{"compound": "half-Heusler TiPtGe", "space_group": "F-43m", "system": "Ta substituting for Ge, 1 in 8", "method": "mBJ", "net spin magnetic moment per cell [μ_B]": 1, "maximum local spin moment [μ_B]": 0.259}
{"compound": "Au2CuSn4", "space_group": "C2/m", "method": "GGA-PBEsol", "electronic density of states near the Fermi level (within about 0.2 eV) [states/eV per atom]": 0.332}
{"compound": "Sb6S2Se2Te5", "space_group": "C2/m, monoclinic", "system": "atomically thin sheet, 2 layers", "method": "LDA", "electron affinity [eV]": 4.78}
{"compound": "In8N3As5", "space_group": "Pmm2, orthorhombic", "system": "substitutional P on the As site (site 1 of 3), 1 in 10", "method": "vdW-DF2", "remark": "doubtful: it includes the strain energy of another functional's geometry", "substitution energy E_sub [eV]": -0.03}
{"compound": "Ta2Co3Cu3(010) slab", "space_group": "Cm, monoclinic", "system": "9.0 Å film", "method": "GGA-PBEsol", "work function [eV]": 4.57}
{"compound": "TiPtPd", "space_group": "Pnma", "system": "Zr substituting for Ti, 1 in 8", "method": "r²SCAN", "substitution energy E_sub [eV]": -0.22}
{"compound": "Sb2AsS2", "space_group": "C2/m, monoclinic", "system": "substitutional Bi on the As site, 1 in 6", "method": "rVV10", "substitution energy E_sub [eV]": 0.25}
{"compound": "SrRh2P2", "space_group": "P3_221, trigonal", "system": "neutral Rh interstitial, 30-atom cell", "method": "r²SCAN", "largest atomic shift in the host crystal [angstrom]": 0.523}
{"compound": "HfWSi", "space_group": "Pnma", "method": "r²SCAN", "electronic density of states near the Fermi level (within about 0.4 eV) [states/eV per atom]": 0.366}
{"compound": "In2Ga3P2Sb3(010) slab", "space_group": "Cm, monoclinic", "system": "4.2 Å film", "method": "r2SCAN+D3(BJ)-ATM", "surface energy σ [J m⁻²]": 0.53}
{"compound": "MgCdHgS3", "system": "(010) surface slab, about 8 Å thick ({100} on the underlying tetragonal axes)", "method": "WC", "electron affinity [eV]": 3.98}
{"compound": "Fe2Hf3Si4", "space_group": "C2/m, monoclinic", "method": "PBEsol+DMFT", "largest lasting magnetic moment of any d shell in the paramagnetic regime [μ_B]": 0.239, "max. d-shell μ_inst [μ_B]": 1.673, "quasiparticle mass enhancement factor m*/mb": 1.226}
{"compound": "Au3Sn2Bi(010) slab", "space_group": "P2_1/m, monoclinic", "system": "8.4 Å film", "method": "HSE06", "remark": "doubtful: it includes the strain energy of another functional's geometry", "surface energy σ [J m⁻²]": 0.42}
{"compound": "SrAuSi", "space_group": "P-6m2, hexagonal", "system": "substitutional Li on the Au site, 1 in 8", "method": "rev-vdW-DF2", "remark": "doubtful: it includes the strain energy of another functional's geometry", "substitution energy E_sub [eV]": 1.30}
{"compound": "Y2SnC(11-20) slab", "space_group": "P6_3/mmc, hexagonal", "system": "7.2 Å film", "method": "GGA-PBEsol", "calculated bandgap [eV]": 0.00}
{"compound": "beta-InSe", "system": "substitutional Ir on the Se site, 1 in 16", "method": "r2SCAN+D3(BJ)-ATM", "remark": "doubtful: the moment doesn't fit the electron count, so bands are partly filled on this k-mesh", "net spin magnetic moment per cell [μ_B]": 0.857, "maximum local spin moment [μ_B]": 0.284}
{"compound": "Ta5Nb3Co8", "space_group": "Cm", "method": "r²SCAN", "electronic density of states near the Fermi level (within about 0.4 eV) [states/eV per atom]": 0.612, "enthalpy of mixing ΔH_mix from the Cmcm end members TaCo and NbCo [meV atom⁻¹]": 0.555}
{"compound": "Cs2LaAgI6(10-10) slab", "space_group": "P-3m1, trigonal", "system": "7.2 Å film", "method": "HSE06", "ionization energy [eV]": 5.72}
{"compound": "Mo2V2S7Se", "space_group": "P1, triclinic", "system": "substitutional Bi on the Mo site (next to 5 S and 1 Se), 1 in 4", "method": "r2SCAN+D3(BJ)", "electronic density of states near the Fermi level (within about 0.4 eV) [states/eV per atom]": 0.455}
{"compound": "fluorite-type PtSn2", "system": "substitutional Al on the Sn site, 1 in 16", "method": "r²SCAN", "electronic density of states near the Fermi level (within about 0.4 eV) [states/eV per atom]": 0.309}
{"compound": "Fr2AgAuCl6", "space_group": "I4/mmm, tetragonal", "system": "neutral vacancy on the Cl sublattice (next to 1 Ag), 30-atom cell", "method": "DD-RSH-CAM", "calculated largest energy gap near the Fermi level [eV]": 0.859, "calculated HOMO-LUMO gap [eV]": 0.000}
{"compound": "YbPdZn", "system": "(001) film, about 8 Å thick, with Ce for the outermost Yb", "method": "rev-vdW-DF2", "remark": "4f moments left out", "spin polarisation near the Fermi level [%]": 67.80, "maximum local spin moment [μ_B]": 0.997}
{"compound": "hcp Ni", "space_group": "P63/mmc", "system": "(11-20) surface, 4.9 Å film", "method": "LDA", "work function [eV]": 4.87, "expt.": "Ni (Fm-3m): work function = 5.1 eV (measured in UHV)"}
{"compound": "Sn2Se3", "space_group": "Pnma", "system": "(001) surface, 21.4 Å film", "method": "optB86b-vdW", "electron affinity [eV]": 4.85}